{"formula": "Fe2In3GaSe8", "sg": "C2", "xc": "PBEsol", "average distance from In to its 4 nearest neighbors [Å]": 2.610, "average distance from Ga to its 4 nearest neighbors [Å]": 2.448}